ScOF in P2_1/m
functional: DFT (r2SCAN)
formation energy per atom: -4.05 eV atom⁻¹

KAgC2 (potassium silver carbide) in P4/mmm
functional: DFT (r2SCAN)
formation energy per atom: 0.32 eV atom⁻¹

intermetallic ScNi4In in F-43m
functional: r2SCAN+rVV10
formation energy per atom: -0.41 eV atom⁻¹

LaAgCdAs2 in P3m1
functional: DFT (r2SCAN)
formation energy per atom: -0.84 eV atom⁻¹

NbC (niobium carbide) in P6_3/mmc
functional: DFT (r2SCAN)
formation energy per atom: -0.57 eV atom⁻¹
measured: NbC (Fm-3m): formation enthalpy = -33.2 kcal/mol (298 K)

wurtzite ZnTe in P63mc
functional: r2SCAN+rVV10
formation energy per atom: -0.53 eV atom⁻¹
measured: ZnTe (zincblende, F-43m): formation enthalpy = -120.5 kJ/mol (298 K)

AcAl2Si2 in I4/mmm
functional: DFT (PBEsol)
formation energy per atom: -0.38 eV atom⁻¹

GaAlSe2 (gallium aluminum selenide) in P-3m1
functional: r2SCAN+D4
formation energy per atom: -0.74 eV atom⁻¹